DFT results

[r²SCAN+rVV10] one W atom adsorbed on free-standing monolayer graphene with a pentagon-heptagon grain boundary of tilt angle 21.8°, relaxed adsorption geometry (remark: this method missed its lab check): distance of the atom from the monolayer mid-plane = 2.03 Å
[r²SCAN+rVV10] single Li atom on freestanding pristine monolayer MoS₂ in the 1H phase, transition state for permeation through the layer: distance of the atom from the monolayer mid-plane = 0.00 Å, electrons lost by Li according to Bader charge analysis = 0.80 e, Hirshfeld moment on Li = 0.03 μ_B, net spin magnetization = 1 μ_B, shortest Li–Mo interatomic distance = 2.16 Å, shortest Li–S interatomic distance = 2.33 Å
[r²SCAN+rVV10] one Cd atom on a free-standing trigonal-prismatic (1H) WS₂ monolayer lacking one S atom in the upper face and the S atom directly beneath it, relaxed adsorption geometry (remark: this method missed its lab check): distance of the atom from the monolayer mid-plane = 3.84 Å
[r²SCAN+rVV10] single aluminum adatom on suspended monolayer HfSe₂ (1T polytype) without defects, transition state for permeation through the layer: distance of the atom from the monolayer mid-plane = 0.00 Å, electrons lost by Al according to Bader charge analysis = 2.16 e, shortest Al–Se interatomic distance = 2.33 Å, shortest Al–Hf interatomic distance = 2.63 Å, energy required to deform the sheet = 5.80 eV
[r²SCAN+rVV10] one Mo atom on free-standing monolayer 1H-MoTe2 with one Mo vacancy, where it lands (remark: this method missed its lab check): distance of the atom from the monolayer mid-plane = 2.84 Å
[r²SCAN+rVV10] one Ga atom on free-standing pristine monolayer GaS, at the transition state for passing through: distance of the atom from the monolayer mid-plane = 0.63 Å, electrons lost by Ga according to Bader charge analysis = 0.33 e, Hirshfeld moment on Ga = 0.14 μ_B, net spin magnetization = 1 μ_B, shortest Ga–S interatomic distance = 2.29 Å, shortest Ga-Ga separation = 2.39 Å
[r²SCAN+rVV10] Pt adatom on free-standing graphene with a divacancy having 4 edge C atoms substituted by O, transition state for permeation through the layer: distance of the atom from the monolayer mid-plane = 1.13 Å, electrons lost by Pt according to Bader charge analysis = 0.54 e, shortest Pt–C interatomic distance = 1.91 Å, shortest Pt–O interatomic distance = 1.94 Å, energy required to deform the sheet = 7.83 eV
[r²SCAN+rVV10] single Mg atom on free-standing monolayer 1H-MoSe₂ with a V_MoSe6 vacancy complex (one Mo and its six Se neighbours missing), relaxed adsorption geometry (remark: this method missed its lab check): distance of the atom from the monolayer mid-plane = 0.00 Å
[r²SCAN+rVV10] one Li atom on free-standing pristine monolayer GaSe, where it lands (remark: this method missed its lab check): distance of the atom from the monolayer mid-plane = 3.87 Å
[r²SCAN+rVV10] Mo adatom on free-standing h-BN monolayer containing a four-atom nanopore (one N and its three nearest neighbours) with one H attached to each of its 6 rim atoms, transition state for permeation through the layer: distance of the atom from the monolayer mid-plane = 0.40 Å, electrons lost by Mo according to Bader charge analysis = 0.39 e, Hirshfeld moment on Mo = 1.86 μ_B, net spin magnetization = 2 μ_B, shortest Mo–B interatomic distance = 2.13 Å, shortest Mo–N interatomic distance = 2.16 Å
[r²SCAN+rVV10] single Ga atom on freestanding pristine monolayer WS₂ in the 1H phase, transition state for permeation through the layer: distance of the atom from the monolayer mid-plane = 0.90 Å, electrons lost by Ga according to Bader charge analysis = 0.74 e, Hirshfeld moment on Ga = 0.04 μ_B, net spin magnetization = 1 μ_B, shortest Ga–S interatomic distance = 2.12 Å, shortest Ga–W interatomic distance = 2.36 Å
[r²SCAN+rVV10] one Ir atom on free-standing graphene with a divacancy whose 4 rim atoms are each terminated by one H, at its most stable site (remark: a lower state that displaces an atom of the sheet isn't counted): distance of the atom from the monolayer mid-plane = 0.54 Å, electrons lost by Ir according to Bader charge analysis = 0.49 e, Hirshfeld moment on Ir = 0.00 μ_B, net spin magnetization = 0 μ_B, shortest Ir–H interatomic distance = 1.74 Å, shortest Ir–C interatomic distance = 2.05 Å
[r²SCAN+rVV10] Nb adatom on a free-standing 1H-WS₂ monolayer with two neighbouring V_S2 column vacancies, top and bottom S missing in each, transition state for permeation through the layer: distance of the atom from the monolayer mid-plane = 0.38 Å, electrons lost by Nb according to Bader charge analysis = 1.06 e, Hirshfeld moment on Nb = 0.04 μ_B, net spin magnetization = 1 μ_B, shortest Nb–W interatomic distance = 2.43 Å, shortest Nb–S interatomic distance = 2.46 Å
[r²SCAN+rVV10] one Cd atom adsorbed on free-standing monolayer graphene with a pentagon-heptagon grain boundary of tilt angle 21.8°, transition state for permeation through the layer: distance of the atom from the monolayer mid-plane = 0.05 Å, electrons lost by Cd according to Bader charge analysis = 0.90 e, Hirshfeld moment on Cd = 0.00 μ_B, net spin magnetization = 0 μ_B, shortest Cd–C interatomic distance = 1.98 Å, energy required to deform the sheet = 11.68 eV
[rev-vdW-DF2] single Sb atom on freestanding pristine monolayer TaS₂ in the 1H phase, relaxed adsorption geometry (remark: the same calculation in r2SCAN+rVV10 missed its lab check): distance of the atom from the monolayer mid-plane = 3.01 Å
[r²SCAN+rVV10] one Hf atom on a free-standing h-BN monolayer with a four-atom vacancy (one N atom plus its three nearest neighbors removed), relaxed adsorption geometry (remark: this method missed its lab check): distance of the atom from the monolayer mid-plane = 0.01 Å
[r²SCAN+rVV10] Rh on free-standing 1L h-BN with an H-passivated single-ring hexavacancy, one H on each of its 6 edge atoms, relaxed adsorption geometry (remark: this method missed its lab check): distance of the atom from the monolayer mid-plane = 1.68 Å
[r²SCAN+rVV10] one Rh atom on free-standing pristine monolayer 1T-HfS2, at the transition state for passing through: distance of the atom from the monolayer mid-plane = 0.69 Å, electrons lost by Rh according to Bader charge analysis = -0.08 e, Hirshfeld moment on Rh = 0.69 μ_B, net spin magnetization = 1 μ_B, shortest Rh–S interatomic distance = 2.34 Å, shortest Rh–Hf interatomic distance = 2.47 Å
[r²SCAN+rVV10] single Sc atom on free-standing graphene with a C monovacancy whose 3 edge atoms are substituted by N, transition state for permeation through the layer (remark: an electronic state is unsure; the saddle is unconfirmed): distance of the atom from the monolayer mid-plane = 1.27 Å, electrons lost by Sc according to Bader charge analysis = 1.79 e, Hirshfeld moment on Sc = 0.00 μ_B, net spin magnetization = 0 μ_B, shortest Sc–N interatomic distance = 1.87 Å, shortest Sc–C interatomic distance = 2.53 Å
[r²SCAN+rVV10] single Fe atom on freestanding pristine monolayer MoSe₂ in the 1H phase, relaxed adsorption geometry (remark: this method missed its lab check): distance of the atom from the monolayer mid-plane = 2.59 Å
[r²SCAN+rVV10] one Ag atom on a suspended graphene membrane with two adjacent carbon atoms missing, relaxed adsorption geometry (remark: this method missed its lab check): distance of the atom from the monolayer mid-plane = 1.78 Å
[r²SCAN+rVV10] one Li atom on free-standing nanoporous graphene with a pore made by removing one carbon hexagon, its 6 rim atoms replaced by O, relaxed adsorption geometry (remark: this method missed its lab check): distance of the atom from the monolayer mid-plane = 0.00 Å
[r²SCAN+rVV10] W adatom on free-standing single-layer 1H-MoS₂ under 6% biaxial tensile strain, with one S vacancy in the top face and one in the bottom face as close as possible, relaxed adsorption geometry (remark: this method missed its lab check): distance of the atom from the monolayer mid-plane = 1.27 Å
[r²SCAN+rVV10] Cr adatom on a free-standing 1T-PtSe₂ monolayer with a nearest-neighbour Se divacancy across the layer, one vacancy in the top and one in the bottom face, relaxed adsorption geometry (remark: this method missed its lab check): distance of the atom from the monolayer mid-plane = 1.35 Å